First-principles data

Crystal & System & Method & Remark & Absolute IR intensity A per cell (E-field perpendicular to the surface) [km/mol] \\
\hline
bare α-quartz SiO2(0001), closed by siloxane bridges & band of the symmetric C-H stretch of CH3 bonded to N (2 modes per cell) at the reacting site after the step SiMe3(NMe2) → SiMe3* + NMe2*, 1.4 nm² cell & DFT (PBEsol) & not checked against measurements; the product may have lower forms & 43 \\